First-principles data

When Ge substituting for Ga (next to 6 Ga, 3 Rh, 4 Ru and 1 Sc) in ScRu2RhGa4 in R-3m (1 in 16) is calculated with DFT (PBEsol), the average DOS within approximately ±0.4 eV of the Fermi level is 0.333 states/eV per atom. When Si-site In (In(Si)) in diiron silicide in P-3m1, trigonal (on 1 of 12 sublattice sites) is calculated with DFT (PBEsol), the average DOS within approximately ±0.4 eV of the Fermi level is 0.742 states/eV per atom, the near-EF spin polarization is 20.95 %, the net spin magnetization integrated over the cell is 23.5 μB and the highest spin magnetic moment among all atomic sites is 2.519 μB. When Br-site S (S(Br)) (site 1 of 2) in Sc4BBr3Cl2 in P-1, triclinic (on 1 of 9 sublattice sites) is calculated with DFT-LDA, the average DOS within approximately ±0.4 eV of the Fermi level is 0.401 states/eV per atom. We ran r²SCAN+rVV10 on a neutral Se vacancy (V(Se)) (next to 3 Ti) in TiMo3Se2Te6 in P3m1, trigonal (36-atom simulation cell) (remark: doubtful: a reported test of magnetic order or of stability may not show what is said of it) and found that its average DOS within approximately ±0.4 eV of the Fermi level is 0.159 states/eV per atom. We ran r²SCAN+D3(BJ)+SOC on Te-site I (I(Te)) in Cu2SiTe4 in I-42m, tetragonal (x_I = 12.5%) and found that its average DOS within approximately ±0.4 eV of the Fermi level is 0.544 states/eV per atom. When a neutral Ga vacancy (V(Ga)) (site 3 of 5) in intermetallic Ba2CuGa7 in P4mm, tetragonal (30-atom simulation cell) is calculated with DFT (PBEsol), the average DOS within approximately ±0.4 eV of the Fermi level is 0.411 states/eV per atom. We ran DFT (r2SCAN) on Hf-site Ti (Ti(Hf)) in intermetallic Hf2Zr7 in P-62m, hexagonal (on 1 of 6 sublattice sites) and found that its average DOS within approximately ±0.4 eV of the Fermi level is 1.042 states/eV per atom. When intermetallic Sc2CoGa in Fm-3m, cubic is calculated with DFT (r2SCAN) (remark: not the ground state; doubtful: the average over energy may be far from the value at the Fermi level itself, and can even change the other way), the average DOS within approximately ±0.4 eV of the Fermi level is 0.464 states/eV per atom. When a neutral La vacancy (V(La)) in intermetallic CaLaY2Ru in P4/mmm, tetragonal (30-atom simulation cell) is calculated with DFT (PBEsol), the average DOS within approximately ±0.4 eV of the Fermi level is 0.999 states/eV per atom. When a neutral Sr vacancy (V(Sr)) in intermetallic Sr2Pd3AgBi4 in P-4m2, tetragonal (30-atom simulation cell) is calculated with DFT (PBEsol), the average DOS within approximately ±0.4 eV of the Fermi level is 0.471 states/eV per atom. When intermetallic Rh2CoAl4 in P4/mmm, tetragonal is calculated with MS1, the average DOS within approximately ±0.4 eV of the Fermi level is 0.415 states/eV per atom. When a neutral Sn vacancy (V(Sn)) (5-fold site) in intermetallic Sr2Cu4GaSn3 in P-4m2, tetragonal (30-atom simulation cell) is calculated with DFT (PBEsol), the average DOS within approximately ±0.4 eV of the Fermi level is 0.458 states/eV per atom. When a neutral Mg vacancy (V(Mg)) (site 2 of 3) in magnesium tantalum nitride (Mg5Ta3N8) in R-3m, rhombohedral (32-atom simulation cell) is calculated with SCAN+rVV10, the average DOS within approximately ±0.4 eV of the Fermi level is 0.001 states/eV per atom. When Mg4Hf4Sb3As in Amm2, orthorhombic is calculated with DFT (PBEsol), the average DOS within approximately ±0.4 eV of the Fermi level is 0.430 states/eV per atom, the Hill-averaged shear modulus GH is 39.45 GPa, the E_Hill is 101.2 GPa, the highest zone-center phonon frequency of the computed cell is 263.8 cm-1, the excess enthalpy over a mechanical mixture of I4/mmm MgHfSb and I4/mmm MgHfAs is 12.62 meV per atom and the VRH Poisson's ratio is 0.283. When Bi-site Se (Se(Bi)) in Sc2SbBi in Pbcm, orthorhombic (on 1 of 8 sublattice sites) is calculated with DFT (r2SCAN), the average DOS within approximately ±0.4 eV of the Fermi level is 0.293 states/eV per atom. When Pd substituting for Ti (6-fold site) in TiO in P-62m (1 in 18) is calculated with GFN1-xTB (tight binding), the average DOS within approximately ±0.4 eV of the Fermi level is 1.387 states/eV per atom. We ran DFT (r2SCAN) on a neutral Ni-on-Ti antisite in TiPdNiGa in F-43m (32-atom cell) and found that its average DOS within approximately ±0.4 eV of the Fermi level is 0.750 states/eV per atom. When Al-site Sn (Sn(Al)) in tantalum aluminum silicide (Ta5AlSi2) in Fmmm, orthorhombic (on 1 of 4 sublattice sites) is calculated with BLYP, the average DOS within approximately ±0.4 eV of the Fermi level is 0.312 states/eV per atom. We ran WC on Ga substituting for Si (site 4 of 8) in Si8CGe7 in Pm (12.5% Ga) and found that its average DOS within approximately ±0.4 eV of the Fermi level is 0.159 states/eV per atom. When intermetallic Co2Ni3Al5 in P4/mmm, tetragonal is calculated with optB88-vdW, the average DOS within approximately ±0.4 eV of the Fermi level is 0.513 states/eV per atom. We ran HSEsol on a neutral Sb antisite on the Au site (Sb(Au)) in nickel gold antimonide (Ni3AuSb8) in R-3, rhombohedral (48-atom simulation cell) and found that its average DOS within approximately ±0.4 eV of the Fermi level is 0.332 states/eV per atom. When intermetallic Pt2CuZn in I4/mmm, tetragonal is calculated with r²SCAN+SOC, the average DOS within approximately ±0.4 eV of the Fermi level is 0.417 states/eV per atom. We ran DFT (PBEsol) on molybdenum platinum silicide (MoPt2Si3) in Pmc21, orthorhombic and found that its average DOS within approximately ±0.4 eV of the Fermi level is 0.213 states/eV per atom. We ran HISS+SOC on Ta2Ti3NbW8Cr2 in Pm, monoclinic and found that its average DOS within approximately ±0.4 eV of the Fermi level is 0.715 states/eV per atom.